HSE06 run on hexagonal Nb₄ZnSnC₂(112̄0) surface in P6̄m2, hexagonal, 6.3 Å slab finished: electronic density of states near the Fermi level (within about 0.2 eV) = 0.531 states/eV per atom
HSE06 run on ScGaAl, thin film exposing the (001) face, roughly 8 angstroms thick, using the ordered phase's crystallographic axes, outermost gallium atoms replaced by indium finished: electronic density of states near the Fermi level (within about 0.2 eV) = 0.389 states/eV per atom
PBEsol run on Ta2WMo2 in Fmm2, (010) surface, 4.6 Å film finished: electronic density of states near the Fermi level (within about 0.2 eV) = 1.221 states/eV per atom
r2SCAN+SOC run on monoclinic Sc₆Te₃SeS₂(010) surface in C2/m, monoclinic, 17.4 Å slab finished: electronic density of states near the Fermi level (within about 0.2 eV) = 0.618 states/eV per atom
r²SCAN run on hexagonal triiron aluminide(101̄1) surface in P6₃/mmc, hexagonal, 9.0 Å slab finished: electronic density of states near the Fermi level (within about 0.2 eV) = 0.504 states/eV per atom, DOS spin polarization near E_F = -36.17 %, largest local spin magnetic moment μ_spin = 2.963 μ_B
PBEsol run on tetragonal FeRhAl₂ in P4/mmm, tetragonal finished: electronic density of states near the Fermi level (within about 0.2 eV) = 0.666 states/eV per atom, average electron speed at the Fermi level = 3.243 10⁵ m/s, DOS spin polarization near E_F = -52.51 %, modulus of rigidity (Hill average) = 119.0 GPa, isotropic Young's modulus in the Voigt–Reuss–Hill (VRH) scheme = 298.7 GPa, C11 = 328.1 GPa
r2SCAN+SOC run on monoclinic MgIrP(010) surface in P2₁/c, monoclinic, 5.2 Å slab finished: electronic density of states near the Fermi level (within about 0.2 eV) = 0.482 states/eV per atom
r2SCAN+D3(BJ) run on tetragonal TiVGe(001) surface in I4/mmm, tetragonal, 6.9 Å slab finished: electronic density of states near the Fermi level (within about 0.2 eV) = 0.784 states/eV per atom
r²SCAN run on SrCuSn₂, thin film exposing the (001) face, ca. 9 Å thick finished: electronic density of states near the Fermi level (within about 0.2 eV) = 0.418 states/eV per atom
r2SCAN+SOC run on tetragonal Ta₄Nb(001) surface in I4/m, tetragonal, 8.2 Å slab (remark: doubtful) finished: electronic density of states near the Fermi level (within about 0.2 eV) = 0.736 states/eV per atom
HSE06 run on tetragonal LaNi₂BiAs(100) surface in P4/nmm, tetragonal, 8.8 Å slab (remark: doubtful: the cells may differ in a second way, such as a distortion that only some of them made, so their differences needn't come from the stated change) finished: electronic density of states near the Fermi level (within about 0.2 eV) = 0.449 states/eV per atom
HISS+SOC run on tetragonal La₂InGa(110) surface in P4/mmm, tetragonal, 8.0 Å slab finished: electronic density of states near the Fermi level (within about 0.2 eV) = 0.889 states/eV per atom